| crystal | case | functional | remark | frozen-atom removal energy (to take neutral HfF far away with every atom frozen) [eV] |
|---|---|---|---|---|
| a-HfO₂ with each replaced O exchanged for 2 F, 7.5 per nm², starting from the bare surface | recoil ejection of HfF from the surface, HfF kicked collectively along the outward normal, 1 Hf–O + 5 Hf–F bonds to the surface, Hf depth 2.21 Å below the top atom, cell area 1.19 nm², 0 K | r2SCAN+rVV10 on r2SCAN geometries | not checked against measurements; a learned potential made the glass | 22.18 |